Task: estimate the r²SCAN+rVV10 result for O3 on the (0001) face of α-quartz SiO2 with 9.7 F per nm² (adsorbed as the whole molecule, 0.70 per square nanometre).
Answer: distortion energy of the surface on adsorption 0.01 eV, E_def(adsorbate) 0.00 eV, interaction energy of the strained adsorbate and surface in the distortion/interaction analysis -0.25 eV, nonlocal correlation contribution to the adsorption energy (dispersion) -0.11 eV, ΔE_ZPE on adsorption 0.03 eV and top harmonic vibrational wavenumber of the adsorbate 1246 1/cm

Task: estimate the rev-vdW-DF2//r²SCAN+rVV10 result for a neutral Bi atom on Si's site in clean Si(001)-2×1 with −1.5% in-plane biaxial strain (surface supercell of 2.29 nm²) (remark: r2SCAN+rVV10 missed its lab check; may include the trapping of the dopant's carrier; the reference's carrier lies at the surface, so it depends on that one's depth).
Answer: E_seg, 9th → 1st (outermost) layer (negative if favorable) -2.23 eV, segregation energy to the 2nd atomic layer from the 9th (negative = energetically favored) -0.68 eV, third-layer segregation energy between the dimer rows, referenced to the ninth layer, negative if favourable -0.45 eV, third-layer segregation energy under a dimer row, referenced to the ninth layer, negative if favourable -0.25 eV, energy of the atom in the fourth layer between the dimer rows relative to the ninth layer -0.40 eV and segregation energy from layer 9 to layer 4 (beneath a dimer row), negative if favorable -0.21 eV

Task: estimate the RPBE on rescaled r²SCAN geometries result for an interstitial F atom in hafnium (space group P63/mmc) (in equilibrium with HF and H2 at 1 bar each, compound phases excluded) (remark: not checked against measurements).
Answer: log10 of the fluorine solubility (atoms per host atom) at 800 °C -2.6

Q: What does r²SCAN ΔSCF on r²SCAN+rVV10 geometries give for an O atom (bonded to H and C; donating an H bond to O) of intact adsorbed hexafluoroacetylacetone (enol) on amorphous Si2N2O surface with NH2, OH and NH densities of 1.7, 3.4 and 3.4 nm⁻², respectively (coverage 0.85 × 10¹⁴ cm⁻²) (remark: its lab check passed, but had no case like this; one small patch, and a learned potential made the glass; the surface is metastable, as it has a lower form; at best metastable, as a reacted form is lower)?
A: The binding energy E_b of the oxygen 1s level with respect to the vacuum level of the surface without adsorbates (calibrated to one measured line) is 537.79 eV, the O 1s binding energy shift relative to the substrate peak is 1.44 eV, the initial-state component of the O 1s binding energy shift with respect to the substrate line is 0.80 eV and the screening component of the substrate-referenced oxygen 1s binding-energy shift is 0.64 eV.

Task: estimate the LDA on r²SCAN+rVV10 geometries result for the Ru/o-Hf0.5Zr0.5O2/Ru stack in short circuit ((111)-oriented Pca2_1 film, (0001)-oriented metal) (6 cation planes thick, ordered alloy, hcp Ru strained to fit the film, abrupt single-domain model, polarization counted from cubic fluorite, with Ge in place of all the outermost cations at its top interface, polarized toward the top interface) (remark: the same calculation in HSE06 missed its lab check; the film became distorted at an interface).
Answer: Φ_n (P pointing away from the interface) 1.51 eV, n-type Schottky barrier with polarisation pointing towards the interface 1.96 eV, Φ_p (P pointing away from the interface) 2.44 eV and Schottky barrier for holes Φ_Bp (P toward the contact) 1.99 eV

Q: What does HSE06 ΔSCF on r²SCAN geometries give for an O atom (of a hydroxyl; neighbours Zn at 1.99 Å (which has 4 O), Zn at 1.99 Å (4 O), In at 2.49 Å (4 O); H at 0.971 Å; 0.97 Å from the defect) at interstitial H (charge -1; as a hydroxyl; nearest metals Zn at 2.4 Å, Zn at 2.4 Å, In at 2.6 Å, In at 2.7 Å and Ga at 3.1 Å) in amorphous InGaZnO_x (In/Ga/Zn molar ratio 5/1/6) (remark: a learned potential made the glass; it may ionize in a larger cell; metals trap two of the electrons, and in HSE06 such forms are almost never as stable as charge +1; without the cell's charged background, about 0.2 eV higher per unit of positive charge)?
A: The O 1s core-level shift (CLS) from the mean O binding energy in the pristine film is 1.52 eV.

Task: estimate the rev-vdW-DF2//r²SCAN+rVV10 result for the etch step (*Ge)2(*GeH)Si(OH) + H2O(g) + H2O(g) → (*Ge)(*GeH)Si(OH)2 + *GeH + H2O(g) (H2O breaking the Si-Ge back bond, with a second H2O as the proton's relay) on dimerized Si0.5Ge0.5(100) with OH at the Si end and H at the Ge end of each dimer, on alternating sides of the row (Si site, starting coordination 1 O (1.66 Å) + 3 Ge (2.39, 2.39, 2.46 Å), rupture of the 2.39 Å bond, lateral cell area 1.22 nm²) (remark: not checked against measurements; one random arrangement of the alloy).
Answer: E(slab with both reactants co-adsorbed) − E(slab) − ΣE(isolated molecules) -1.28 eV, reaction energy from separated reactants to separated products -0.34 eV, E(separated products) − E(separated reactants) at the best site found -0.43 eV, reaction energy from separated reactants to adsorbed products -0.82 eV and E_des of the gaseous product 0.49 eV

Q: What does HSE give for C substituting for O neighboring Mg substituting for Hf in HZO (space group Pc) (polar orthorhombic phase, Hf and Zr in alternate (001) planes, charge +1, spin 1/2, on the O site with 2 Hf and 1 Zr at a mean 2.11 Å, about C1 symmetry, nucleus: Zr with 7 O at 2.10 to 2.30 Å, 2.98 Å from the atom with the most spin) (remark: this charge is never the stable one; the isotropic part lacks core polarization)?
A: The ⁹¹Zr anisotropic hyperfine coupling constant b (A∥ = a + 2b) is -2.01 MHz.

Task: estimate the r²SCAN-D4//ωB97X-D3(BJ) result for the product complex of the gas-phase protolysis MoHCp(CO)3 + HI → MoHI(CO)3 + CpH (singlet state) (remark: not checked against measurements).
Answer: enthalpy change from the free reactants at 298 K 33.7 kJ mol⁻¹

Q: What does r²SCAN give for an interstitial metal atom, Be, in a-SiN:H with hydrogen concentration of 20 at.% (in the +2 charge state, mean over the most stable site of each cell) (remark: this method missed its lab check; the glass is a bond-switching model)?
A: The shortest Be–X distance (X = any atom) is 1.59 Å.

Task: estimate the r²SCAN+rVV10//rev-vdW-DF2 result for CH3(ads) on Ru(10-15) at a preadsorbed dmpd coverage of 1.2 nm⁻² (1.69 nm² cell, dmpd: 2,4-dimethylpentadienyl) (remark: the same calculation in rev-vdW-DF2 missed its lab check on clean surfaces; the clean surface's cell may differ in width).
Answer: change in adsorbate binding energy from the clean surface (positive = weakened, negative = strengthened) 0.21 eV

Q: What does optB88-vdW//rev-vdW-DF2 give for dissociation of adsorbed cyclo[C(CH3)(SiCl3)CHCHCHCH] into adsorbed MeCp and adsorbed SiCl3 on Si-terminated HfSi(210), with axes b < c < a (remark: the same calculation in rev-vdW-DF2 missed its lab check)?
A: The E_TS − E_IS, with the adsorbed reactant as initial state is 0.88 eV and the transition-state energy relative to the gas-phase reactant is -0.33 eV.

Task: estimate the RPBE//r²SCAN+rVV10 result for the reaction H* + H* → H2(g) (recombinative desorption) at facing atoms of two dimer rows (Ge-H and Ge-H) on H-covered Ge(001)-2×1 (2.56 nm² cell) (remark: r2SCAN+rVV10 missed its lab check on barriers).
Answer: reaction barrier 1.78 eV and activation energy of the reverse reaction starting from the adsorbed products 0.42 eV

Task: estimate the HSE06 on r²SCAN geometries result for a Zn atom (bonded to 4 O; 3.05 Å from the defect) at an O vacancy (charge +2; the missing O was bonded to 1 Ga and 2 Zn; nearest metals Zn at 2.1 Å, Zn at 2.3 Å, Ga at 2.9 Å, Zn at 3.1 Å and Zn at 3.2 Å) in amorphous In-Ga-Zn oxide (In:Ga:Zn = 1:1:4) (remark: such values missed their lab check; a learned potential made the glass).
Answer: nuclear quadrupole coupling constant C_Q of ⁶⁷Zn 32.9 MHz

Task: estimate the r²SCAN+rVV10 result for B1-phase Al0.75Sc0.25N with Mg occupying 8.33% and Hf occupying 8.33% of cation sites (0 GPa, Al28Sc12Hf4Mg4N48 quasirandom supercell, single configuration) (remark: this method missed its lab check).
Answer: energy referenced to the wurtzite polymorph 50.0 meV per formula unit

Task: estimate the r²SCAN with semicore states result for an O atom (bonded to 2 In and 2 Zn at 1.94 to 2.17 Å) in amorphous In-Zn-O with In:Zn = 1:2 (quenched structure 3, no defects) (remark: such values missed their lab check; a learned potential made the glass).
Answer: NQCC C_Q for ¹⁷O -1.70 MHz

Task: estimate the r²SCAN result for an S-substituted N dangling bond with two Si back-bonds near the Si3N4/polar GaN interfaces (a-Si3N4/GaN(000-1) N-face, interface 2, 2.5 Å into the a-Si3N4) (remark: one site in one model; one charge is only metastable; the same calculation in HSE06 missed its lab check).
Answer: 0/-1 CTL relative to the GaN VBM 3.70 eV, 0/-2 CTL relative to the GaN VBM 3.67 eV and -1/-2 CTL relative to the GaN VBM 3.63 eV

Q: What does r²SCAN+rVV10 give for the V_O + 2H defect close to the a-HfO2/1L-WS2 interface (1.1 angstroms inside the HfO2 (amorphous) from interface 1) (remark: one site in one model; the defect moves or rebonds away from this site; a lower structure may be missing; the passivant doesn't stay bonded at the defect; not checked against measurements)?
A: The binding energy (positive if bound) relative to 2 free H atoms (Fermi level at the VBM of monolayer WS2) is 7.25 eV and the binding energy (positive if bound) relative to 2 free H atoms (Fermi level at mid-gap of monolayer WS2) is 5.54 eV.

Q: What does DD-PBE0 on HSE06 geometries give for F substituting for O neighboring Mg substituting for Ga in monoclinic gallium(III) oxide (charge +1, spin 1/2, on the O site with 3 Ga at a mean 1.91 Å and the Ga site with 6 O at a mean 2.00 Å, about C1 symmetry, nucleus: O with 3 Ga at 1.84 to 1.97 Å, 3.04 Å from the atom with the most spin)?
A: The Fermi contact hyperfine coupling a_iso of ¹⁷O is -3.86 MHz, the A_dip(¹⁷O) (A∥ = A_iso + 2A_dip) is -3.76 MHz, the ¹⁷O quadrupolar coupling constant C_Q is 4.69 MHz and the spin density integrated over the atom's Voronoi cell is 0.019 electrons.

Q: What does RPBE//rev-vdW-DF2 give for H2O* on Rh(211) with C5H5 preadsorbed at 1.7 nm⁻² (A = 1.78 nm²) (remark: the same calculation in rev-vdW-DF2 missed its lab check on clean surfaces; the search may have missed a lower arrangement of the layer)?
A: The adsorption energy, with more negative values meaning stronger binding is -0.15 eV.

Q: What does ωB97X-D3(BJ) give for the transition state of the gas-phase ligand exchange Ru(C2H5)Cp(CO)2 + GeH4 → RuHCp(CO)2 + GeH3CH2CH3 (singlet path)?
A: The length of the forming Ge–C bond is 2.26 Å and the Mayer bond order of the developing germanium–carbon bond is 0.53.

Q: What does HSE give for the Bi–vacancy pair (E center) in silicon (charge +1, spin 1, about Cs symmetry, nucleus: Si with 3 Si at 2.34 to 2.37 Å and 1 Bi at 2.77 Å, 4.52 Å from the atom with the most spin) (remark: the ground state is unsure)?
A: The spin density integrated over the atom's Voronoi cell is 0.026 electrons, the s-projected spin magnetization within the atom's PAW sphere is 0.001 electrons and the spin-up minus spin-down p occupation in the atom's PAW sphere is 0.009 electrons.

Task: estimate the RPBE on rescaled r²SCAN geometries result for the defect pair of platinum and off-center oxygen, each replacing one nickel atom, in nickel monosilicide (space group Pnma) (MnP structure, 96-atom host supercell) (remark: not checked against measurements; may include binding to the vacancy beside O; the interaction reaches far, so further shells and periodic images may matter; only an order of magnitude, with no vibrational entropy).
Answer: base-10 logarithm of the mass-action constant for pair formation at 100 °C (dilute solution, concentrations per host atom) 2.6 and base-10 logarithm of the mass-action constant for pair formation at 400 °C (dilute solution, concentrations per host atom) 2.0

Task: estimate the DD-PBE0 on HSE06 geometries result for Cr on Al's site in wurtzite AlN (space group P63mc) (charge +2, spin 1/2, about Cs symmetry, nucleus: N with 1 Cr at 1.80 Å and 3 Al at 1.97 to 1.99 Å, 1.8 Å from the atom with the most spin, mean of 2 alike).
Answer: isotropic part of the nitrogen-14 hyperfine tensor -4.47 MHz, axial part b of the ¹⁴N hyperfine interaction (A∥ = a_iso + 2b) 2.58 MHz, ¹⁴N NQCC -1.00 MHz and spin density integrated over the atom's Voronoi cell -0.021 electrons